Simulation summary

## InGaZnO₄ with an amorphous structure, O atom (bonded to 1 In and 2 Zn; to 1 In, 1 Ga and 2 Zn without the defect; 3.63 Å from the defect) at an O vacancy (charge 0; the missing O was bonded to 2 Ga and 1 Zn; nearest metals In at 2.1 Å, Zn at 2.1 Å, Ga at 2.2 Å, Ga at 2.9 Å and In at 3.2 Å)
DFT (r2SCAN) results
remark: such values missed their lab check; a learned potential made the glass
C_Q (e²qQ/h) of ¹⁷O: 1.58 MHz
ηQ: 0.57